Formula	Space group	System	Method	Remark	Substitution energy [eV]
CuNi4Ta	F-43m	Pd dopant on a Ni site, 1 out of 16	SevenNet-0 (machine-learned potential)	-	0.01
Cd2GeSiP4	I-4	S dopant on a P site, 1 out of 20	r2SCAN+D3(BJ)	doubtful: it includes the strain energy of another functional's geometry	0.24
AlGa3N2P2	Amm2	Zn dopant on a Ga site (site 1 of 2), 1 out of 18	r2SCAN+SOC	-	0.79
Al3GaN2As2	Pm	Zn dopant on an Al site (site 1 of 3), 1 out of 12	r2SCAN+D3(BJ)	-	1.09
Mn3Al10	P63/mmc	Si substituting for Al (13-fold site), 1 in 20	N12	doubtful: it includes the strain energy of another functional's geometry	0.12
Ga3Ir4ScLa2	C222	Y dopant on a La site, 1 out of 6	MACE-MPA-0 (machine-learned potential)	-	0.13
Rb2TiBr6 (rubidium hexabromotitanate(IV))	Fm-3m	Sb dopant on a Ti site, 1 out of 4	HSE06 hybrid DFT	doubtful: it includes the strain energy of another functional's geometry	4.14
SnS2 (tin disulfide)	R-3m	W dopant on a Sn site (site 1 of 2), 1 out of 12	SCAN+rVV10	doubtful: it includes the strain energy of another functional's geometry	0.55
La9AlSn2	P4/mmm	In substituting for Sn, 1 in 4	PET-OMat-S (machine-learned potential)	-	0.71
Ca2Nb2O7	Fd-3m	Sn substituting for Nb, 1 in 8	r2SCAN+D3(BJ)-ATM	doubtful: it includes the strain energy of another functional's geometry	5.05
Cu2HgSiS4	Pmn21	Ca substituting for Cu, 1 in 8	PET-OMat-S (machine-learned potential)	-	-2.29
Al3Co2Si	Fd-3m	Pd dopant on a Co site, 1 out of 8	PET-OMat-S (machine-learned potential)	-	0.33
beta-gallium selenide	P63/mmc	vanadium dopant on a Ga site, 1 out of 16	HSE06+D3(BJ)	doubtful: it includes the strain energy of another functional's geometry	0.77
Ni3RuSi8	Fmmm	Ga dopant on a Si site, 1 out of 16	MACE-MPA-0 (machine-learned potential)	-	0.04
RuTiBa2O6	Cmmm	La dopant on a Ba site, 1 out of 6	r2SCAN+D3(BJ)	doubtful: it includes the strain energy of another functional's geometry	-2.03
Sn5Ge3Si4	Pm	Ga substituting for Si (next to 2 Ge and 2 Si), 1 in 8	DFT (PBEsol)	-	-0.24
SnTi2	P63/mmc	Au dopant on a Sn site, 1 out of 12	rMS-RPBEl	doubtful: it includes the strain energy of another functional's geometry	0.21
SnTiZr2S8	P2/m	As dopant on a S site (site 2 of 4), 1 out of 16	rVV10	-	2.66
NbMo2VSe8	P-6m2	P dopant on a Se site (site 4 of 4), 1 out of 24	r2SCAN meta-GGA	doubtful: it includes the strain energy of another functional's geometry	1.43
Ru2TaTi3	P4/mmm	Nb dopant on a Ta site, 1 out of 4	r2SCAN meta-GGA	-	-0.01
AlB2-type magnesium diboride	-	Bi dopant on a Mg site, 1 out of 8	r2SCAN meta-GGA	-	3.94
Mo3WP6As2	Cm	Si dopant on a P site (site 2 of 6), 1 out of 18	r2SCAN meta-GGA	-	0.63
rock-salt indium arsenide	Fm-3m	Se dopant on an As site, 1 out of 16	HSE06 hybrid DFT	-	-1.27
stannite-type ZnCu2GeTe4	-	Si dopant on a Te site, 1 out of 16	vdW-DF-cx	doubtful: it includes the strain energy of another functional's geometry	1.44